the a-Nb0.8Sc0.2O2.3/4H-SiC heterojunction was studied in dielectric-dependent PBE0 (remark: a learned potential made the glass), where its calculated insulator gap equals 5.28 eV. the a-Si0.7Er0.3O1.59N0.18/GaN heterojunction was studied in dielectric-dependent PBE0 (remark: a learned potential made the glass; 4f levels left out), where its calculated insulator gap equals 7.34 eV. the a-Ge2Sc2O7/4H-SiC heterojunction was studied in dielectric-dependent PBE0 (remark: a learned potential made the glass), where its calculated insulator gap equals 5.99 eV. amorphous Al0.5Si0.5O1.27N0.32 on GaN was studied in dielectric-dependent PBE0 (remark: a learned potential made the glass), where its calculated insulator gap equals 6.89 eV. amorphous Y0.6Al0.4O1.29N0.14 on GaN was studied in dielectric-dependent PBE0 (remark: a learned potential made the glass), where its calculated insulator gap equals 5.04 eV. amorphous Ca0.8B0.2O1.1 on GaN was studied in dielectric-dependent PBE0 (remark: a learned potential made the glass), where its calculated insulator gap equals 5.47 eV. Within dielectric-dependent PBE0, the a-Nb0.8Ca0.2O2.2/GaN heterojunction (remark: a learned potential made the glass) is found to have a calculated insulator gap of 5.55 eV. Within dielectric-dependent PBE0, the a-P0.9Al0.1O2.4/4H-SiC heterojunction (remark: a learned potential made the glass) is found to have a calculated insulator gap of 9.35 eV.